Calculations on a surface Sn atom (bonded to 5 O, and to O of the adsorbate; 1.4 Å below the adsorbate-free surface's top heavy atom; one of 2 alike) beside reacted acetylacetone (enol) (split into C5H7O2 (on Sn) and H (on O)) on bare rutile-phase SnO$_2$ (110) substrate (coverage 0.78 per nm²) with r2SCAN+rVV10 (remark: other products may be lower) yield a smallest bonded Sn–O distance of 2.05 Å, a max. Sn-O bond distance of 2.09 Å and a distance from surface Sn to the bonded O atom of the adsorbate of 2.06 Å.